compound; symmetry; system; functional; remark; result; experiment
SrCuScTe3; Cmcm; -; perturbation theory (r2SCAN); -; electronic permittivity, as AMSET was given it 9.9; -
monoclinic Ca2BiScO6; P21/c; -; r2SCAN; -; "density 5.56 g/cm³; energy above competing phases -25 meV/atom; cohesive energy 5.44 eV/atom"; -
monoclinic PbTi3O7; P21/m; -; DD-RSH-CAM with spin-orbit coupling; -; calculated band gap 4.03 eV; -
Mg30MnNbO32; P4/mmm; -; r2SCAN+U; without scattering by spins; "lattice thermal conductivity along a at 300 K by the Boltzmann equation in r2SCAN+U 20.58 W/(m K); lattice thermal conductivity along b at 300 K by the Boltzmann equation in r2SCAN+U 20.58 W/(m K); lattice thermal conductivity along c at 300 K by the Boltzmann equation in r2SCAN+U 19.77 W/(m K); lattice thermal conductivity in its best direction at 300 K by the Boltzmann equation in r2SCAN+U 20.58 W/(m K); mean lattice thermal conductivity with one isotope of each element at 300 K by the Boltzmann equation in r2SCAN+U 20.94 W/(m K)"; -
hexagonal Ca2RhAl3; P63/mmc; -; r2SCAN; -; bulk modulus 77 GPa; -
orthorhombic CdAlSbS; I212121; -; HSE06; -; formation energy -0.53 eV per atom; -
orthorhombic Mg2ZrIr3; Cmmm; -; r2SCAN; -; "shear modulus 89 GPa; Young's modulus 227 GPa"; -
tetragonal Y5Cu2Bi; I4/mcm; -; the Boltzmann equation for a metal (on r2SCAN's electron-phonon coupling, with PBEsol's spin-orbit correction); -; "mean free path of electrons at 300 K in r2SCAN, with any correction for spin-orbit coupling 1.8 nm; phonon-limited resistivity at 300 K in r2SCAN, with any correction for spin-orbit coupling 157.95 μΩ cm; resistivity at 300 K of a square wire 8 nm wide in r2SCAN, with any correction for spin-orbit coupling 149.7 μΩ cm; Drude lifetime of the electrons at 300 K 7.22 fs; ratio of the highest to the lowest resistivity by direction in r2SCAN, with any correction for spin-orbit coupling 1.38; phonon-limited resistivity at 300 K along the best direction in r2SCAN, with any correction for spin-orbit coupling 128.72 μΩ cm"; -
YRhGe2; Cmcm; (131) surface; r2SCAN; -; surface energy 1.04 J/m²; -
monoclinic MnMo2S4; C2/m; -; HSE06; -; calculated band gap 1.09 eV; -
RhPd2Be3; P-3m1; -; r2SCAN; -; "width of the hyperbolic range of photon energy 0.00 eV; chroma C* 4; lightness L* 78; redness a* 3; yellowness b* 3; least plasma energy over polarisations 4.52 eV"; -
chalcopyrite ZnGeP2; -; -; r2SCAN+rVV10; -; "density 4.21 g/cm³; energy above competing phases -46 meV/atom; cohesive energy 3.49 eV/atom"; density = 4.17 g/cm³ (chalcopyrite)